When Cs2LaBiSe4 (P2/m) is calculated with HSE06 hybrid DFT, the directionally averaged hole effective mass (harmonic mean) is 0.529 mₑ.
We ran r2SCAN meta-GGA on the (11-20) facet of CrWCN (P3m1) (slab thickness = 8.4 Å) (remark: doubtful: it includes the strain energy of another functional's geometry) and found that its surface energy per unit area is 3.10 J m-2.